r2SCAN+U gives monoclinic Cu2FeAlO5 (P2/c, No. 13) a density of 5.19 g/cm³ and an energy above competing phases of 45 meV/atom.
r2SCAN meta-GGA gives orthorhombic MgSc2O4 (Pbam, No. 55) a shear modulus of 84 GPa and a Young's modulus of 217 GPa.